{"compound": "Fe2MnTi3", "space_group": "P4/mmm", "method": "r2SCAN", "V/N [Å³ per atom]": 12.9}
{"compound": "β-InSe", "method": "r2SCAN+rVV10", "V/N [Å³ per atom]": 29.6}